| Crystal | Space group | Functional | Resistivity at 300 K (a) [μΩ cm] | Resistivity at 300 K (c) [μΩ cm] |
|---|---|---|---|---|
| CoGa5Ti | #123 | r²SCAN | 16 | 29 |